GaMoMn2 [#139] | r2SCAN meta-GGA | largest atomic moment 3.51 μB | magnetisation 0.00 T | size of the spin polarisation at Fermi level 0.0 % | lead of parallel spins over the best other order -30.6 meV per magnetic atom